Compound & System & Method & Remark & d$_{min}$(Ru–Ru) [angstrom] & Largest bond length d(Ru–Ru) [angstrom] & Shortest Ru–C_ads bond distance [angstrom] & d$_{max}$(Ru–C) to the adsorbate [angstrom] \\
\hline
pristine ruthenium (0001) substrate & surface Ru atom (bonded to 9 Ru, and to 2 C of the adsorbate; 0.1 Å above the adsorbate-free surface's top heavy atom) beside intact adsorbed Pt(MeCp)Me3, coverage 0.99 × 10¹⁴ cm⁻² & r2SCAN+rVV10 & partly dissociated, with a bond stretched by over 18%; at best metastable, as a reacted form is lower & 2.59 & 2.78 & 2.20 & 2.29 \\